crystal & symmetry & case & theory & remark & result \\
\hline
clean C54-TiSi2(001) & - & O atom (bonded to S, and to Ti of the surface) of intact adsorbed SO2, at a coverage of 0.64/nm² & PBEsol ΔSCF on r2SCAN+rVV10 geometries & not checked against measurements; the thin slab distorts; the surface is metastable, as it has a lower form; at best metastable, as a reacted form is lower & core-level O 1s binding-energy shift (relative to O bonded to S in gaseous SO2, after adding the adsorbate-free surface's work function) -4.45 eV \\
w-AlN & - & Ge_Al–Vac_N, charge -3, spin 1/2, about Cs symmetry, nucleus: Al with 3 N at 1.90 to 1.93 Å and 1 Ge at 2.34 Å, 2.34 Å from the atom with the most spin, mean of 2 alike & HSE & the isotropic part lacks core polarization & principal ²⁷Al hyperfine value (smallest in size) 91.1 MHz; principal ²⁷Al hyperfine value (middle in size) 93.3 MHz; principal ²⁷Al hyperfine value (largest in size) 121 MHz \\
HCHO* → HCO* + H* on Ir(111) precovered with 7.8 Cl/nm² & - & simulation cell of 1.03 nm² in the surface plane & harmonic transition-state theory on r2SCAN+rVV10//rev-vdW-DF2 & the same calculation in rev-vdW-DF2 missed its lab check on clean surfaces' barriers; the layer rearranges into a higher form than its reference, and a lower one may exist; an adsorbed state may be short-lived; the search may have missed a lower arrangement of the layer & log10 of the forward rate constant in s⁻¹ (200 °C) 9.8; log10 of the forward rate constant in s⁻¹ (300 °C) 10.3; log10 of the forward rate constant in s⁻¹ (400 °C) 10.7 \\
dissociation of adsorbed SiH2Cl2 into adsorbed SiH2Cl and adsorbed Cl on the Si-terminated (111) surface of CoSi2 precovered with 4.0 cyclopentadienyl (Cp) per nm² & - & simulation cell of 1.49 nm² in the surface plane & harmonic transition-state theory on r2SCAN+rVV10//rev-vdW-DF2 & the same calculation in rev-vdW-DF2 missed its lab check on clean surfaces' barriers; the layer has a lower arrangement that the search missed; the barrier may be too low, as DFT didn't follow the whole path & log10 of the forward rate constant in s⁻¹ (200 °C) -6.1; log10 of the forward rate constant in s⁻¹ (300 °C) -2.8; log10 of the forward rate constant in s⁻¹ (400 °C) -0.4; log10 of the reaction probability per collision from the gas (300 °C, if the layer doesn't block it) -14.9 \\
amorphous mixed oxide of indium, gallium and zinc in the atomic proportions 3:2:1 & - & O atom (bonded to 2 In and 1 Ga; 3.00 Å from the defect) at an O vacancy holding one H (charge -1; as H on metal; the missing O was bonded to 2 In and 1 Ga; nearest metals In at 1.9 Å, In at 2.1 Å, Ga at 2.4 Å, Ga at 3.3 Å and Ga at 3.4 Å) & LAK on r2SCAN geometries & such values missed their lab check; a learned potential made the glass; it may ionize in a larger cell; metals trap two of the electrons, and in HSE06 such forms are almost never as stable as charge +1 & quadrupole coupling C_Q of ¹⁷O 4.88 MHz \\
monoclinic Ga2O3 & - & Li_Ga–N_O, charge +1, spin 1, on the Ga site with 4 O at a mean 1.84 Å and the O site with 3 Ga at a mean 1.91 Å, about C1 symmetry, nucleus: O with 3 Ga at 1.84 to 1.92 Å, 2.61 Å from the atom with the most spin & r2SCAN on HSE06 geometries & - & quadrupole coupling eQVzz/h of ¹⁷O 6.95 MHz; net spin on the atom (in its Voronoi cell) 0.029 electrons \\
a-Si2N2O with coverages of 1.7 nm⁻² for NH2, 3.4 nm⁻² for OH and 3.4 nm⁻² for NH & - & etch step (*N)(*O)2SiF + HF(g) + H2O(g) → (*O)2SiF2 + *NH + H2O(g) (HF breaking the Si-N back bond, with H2O as the proton's relay), initial d(Si–F) = 1.59 Å, d(Si–O) = 1.62 and 1.62 Å, d(Si–N) = 1.70 Å at the reacting Si, cleaved bond 1.70 Å, cell area 1.18 nm² & r2SCAN+rVV10 & one patch of a glass that a learned potential made; one site of one small amorphous model; the surface is metastable, as it has a lower form & highest occupied level of the slab (before the step, relative to vacuum) -6.01 eV; lowest unoccupied level of the slab (before the step, relative to vacuum) -1.52 eV \\
an extra H atom in amorphous TaC & - & in one cell, at the most stable site, with nearby atoms Ta 1.97, Ta 2.02, Ta 2.03 Å away, without zero-point energy & PBEsol on rescaled r2SCAN geometries & not checked against measurements; a learned potential made the glass & solution energy at the most stable site (per atom, from H2 gas) -0.50 eV \\
wurtzite ZnO(10-10) face after fluorination to 11.9 F atoms per nm² & - & surface Zn atom (bonded to 2 O and F, and to F of the adsorbate; 2.6 Å below the adsorbate-free surface's top heavy atom) beside intact adsorbed MoF6, at a coverage of 0.75/nm² & HSE06 ΔSCF on r2SCAN+rVV10 geometries & its lab check passed, but had no case like this; the surface is metastable, as it has a lower form; partly dissociated, with a bond stretched by over 18%; at best metastable, as a reacted form is lower; a bond of the surface opens & core-level Zn 2p3/2 binding-energy shift (relative to the substrate's own line) 0.99 eV \\
bare Co(0001) surface & - & surface Co atom (bonded to H and 9 Co; level with the adsorbate-free surface's top heavy atom; one of 4 alike) beside reacted H2Se (split into Se (on Co) and 2 × H (on Co)), at a coverage of 1.19/nm² & r2SCAN ΔSCF on r2SCAN+rVV10 geometries & its lab check passed, but had no case like this; other products may be lower; about the mean of a spin-split line & core-level Co 2p3/2 binding-energy shift (relative to the substrate's own line) -0.03 eV; initial-state part of the Co 2p3/2 shift (relative to the substrate's own line) -0.06 eV; final-state (screening) part of the Co 2p3/2 shift (relative to the substrate's own line) 0.03 eV \\
a-GaZnO (Ga:Zn = 5:1) & - & Ga atom (bonded to 5 O at 1.82 to 2.20 Å), quenched sample no. 4, free of defects & r²SCAN & such values missed their lab check; a learned potential made the glass & quadrupole coupling C_Q of ⁷¹Ga 23.9 MHz; field-gradient asymmetry η 0.70 \\
SiO2(101) (α-cristobalite, 4.9 single silanols/nm²) & - & reaction O-AlEt2* + N2O → O-AlEt(OEt)* + N2 (oxidant's insertion; following O-H* + AlEt3 → O-AlEt2* + C2H6; the grafted Al is bonded to one O and one OH of the surface), periodic cell with a 1.63 nm² cross section & rev-vdW-DF2//r2SCAN+rVV10 & not checked against measurements & adsorption energy before reaction (negative if bound) -0.23 eV; reaction energy (from the separated reactants to the separated products) -3.69 eV; reaction energy (from the separated reactants to the separated products, at the best site found) -3.79 eV; reaction energy (from the separated reactants to the adsorbed products, before desorption) -3.82 eV; desorption energy of the gaseous product 0.13 eV \\
ZrB2 & P6/mmm, hexagonal & Si impurity, Δμ_i ≤ 0 and vacancy E_f ≥ 0 as the only bounds on the rich limits, no limits from other compounds & r²SCAN & this method missed its lab check; may not be converged with the cell's size; this route is in doubt & equilibrium activation energy of diffusion by Zr vacancies, from its most stable site (Zr-rich) 14.30 eV; equilibrium activation energy of diffusion by Zr vacancies, from its most stable site (B-rich) 6.30 eV \\
all-amorphous Al2O3-on-In3GaZn2O8 stack & - & O atom (bonded to 1 H at 0.97 Å and 2 In at 2.10 to 2.15 Å; bonded to the added H; 1.1 Å into the amorphous In3GaZn2O8 from the interface) at an O vacancy with added 2 H (charge +4; 2.3 Å into the amorphous In3GaZn2O8 from the interface) in a stack & HSE06 ΔSCF & atoms' shifts narrowly missed their lab check; one small model of the interface; includes a wider rearrangement of the stack; an unsure alignment; the passivant doesn't stay bonded at the defect; the defect has rebonded away from its first site & core-level O 1s binding-energy shift (relative to the mean line inside the amorphous In3GaZn2O8 without the defect) 2.51 eV \\
amorphous In-Ga-Zn oxide (In:Ga:Zn = 1:3:2) & - & Ga atom (neighbours O at 1.85, 1.87 and 1.87 Å; H at 1.61 Å; nearest metal Zn at 2.87 Å; 1.61 Å from the defect) at an O vacancy holding one H (charge +1; as H on metal; the missing O was bonded to 2 Ga and 2 Zn; nearest metals Zn at 1.7 Å, Ga at 1.9 Å, Ga at 2.3 Å, Zn at 2.4 Å and Ga at 3.4 Å) & HSE06 on r2SCAN geometries & such values missed their lab check; a learned potential made the glass & quadrupole coupling C_Q of ⁷¹Ga 14.1 MHz; field-gradient asymmetry η 0.41 \\
amorphous Ga-Zn oxide (Ga:Zn = 1:2) & - & O atom (neighbours Ga at 1.80 Å (which has 4 O), Ga at 1.89 Å (4 O), Zn at 1.98 Å (4 O)), defect-free, quenched sample 3 & LAK ΔSCF on r2SCAN geometries & not checked against measurements; a learned potential made the glass & core-level O 1s binding-energy shift (relative to its element's mean in the defect-free film) 0.05 eV \\